DFT results

Calculations on NaScSeS [R3m] with r2SCAN meta-GGA yield a shear modulus of 35.0 GPa, a Young's modulus of 85.7 GPa, a Poisson ratio of 0.22, a density of 3.46 g/cm³, a hydrostatic bulk modulus of 51.0 GPa and a universal anisotropy index of 0.34.